First-principles data

LaFeCoB2 in I-4m2 | MACE-MPA-0 (machine-learned potential) (remark: without LO-TO splitting) | maximum zone-center phonon frequency (no LO-TO splitting) 556 cm⁻¹
HfZr2Co3 in P-3m1 | SevenNet-l3i5 (machine-learned potential) (remark: without LO-TO splitting) | maximum zone-center phonon frequency (no LO-TO splitting) 178 cm⁻¹
K2PbSn2Se4 in C2/m | MACE-MPA-0+D3(BJ) (machine-learned potential) (remark: without LO-TO splitting) | maximum zone-center phonon frequency (no LO-TO splitting) 195 cm⁻¹
CaCo2Sn2 in I4/mmm | DFT (PBEsol) (remark: without LO-TO splitting) | maximum zone-center phonon frequency (no LO-TO splitting) 258 cm⁻¹
ScTiN in Pnma | PET-OMat-S (machine-learned potential) (remark: without LO-TO splitting) | maximum zone-center phonon frequency (no LO-TO splitting) 567 cm⁻¹
TiPdZn2 in F-43m | DFT (PBEsol) (remark: without LO-TO splitting) | maximum zone-center phonon frequency (no LO-TO splitting) 247 cm⁻¹
BeZn3S4 in I-42m | DFT (PBEsol) (remark: without LO-TO splitting) | maximum zone-center phonon frequency (no LO-TO splitting) 531 cm⁻¹
LaCrF6 in Fm-3m | PET-OMat-S (machine-learned potential) (remark: without LO-TO splitting) | maximum zone-center phonon frequency (no LO-TO splitting) 586 cm⁻¹